Computed values

pre-reaction complex of the gas-phase protolysis Ti(OH)Br3 + H2O → Ti(OH)2Br2 + HBr, total electron spin 0; ωB97X-D3(BJ); r_Ti–Br (bond cleaved in the reaction): 2.40 Å; Mayer bond order (MBO) of the Ti–Br bond cleaved during the reaction: 0.98; r_H–O (bond cleaved in the reaction): 0.97 Å; Mayer bond order (MBO) of the H–O bond cleaved during the reaction: 0.95; titanium–oxygen distance for the bond that the reaction forms: 2.26 Å; MBO of the Ti–O bond that forms in the reaction: 0.38
entrance-channel complex of the gas-phase TiH2Br2 + BH3 → TiH3Br + BH2Br exchange reaction, total electron spin 0; ωB97X-D3(BJ); r_Ti–Br (bond cleaved in the reaction): 2.32 Å; Mayer bond order (MBO) of the Ti–Br bond cleaved during the reaction: 1.19; r_B–H (bond cleaved in the reaction): 1.28 Å; Mayer bond order (MBO) of the B–H bond cleaved during the reaction: 0.62; titanium–hydrogen distance for the bond that the reaction forms: 1.88 Å; MBO of the Ti–H bond that forms in the reaction: 0.34
TiBr4 + TiCl4 → TiBr3Cl + TiBrCl3 ligand-exchange transition state in the gas phase, step 2 of the 2-step path with 2S+1 = 1; ωB97X-D3(BJ); titanium–bromine distance for the bond that the reaction forms: 2.36 Å; MBO of the Ti–Br bond that forms in the reaction: 1.01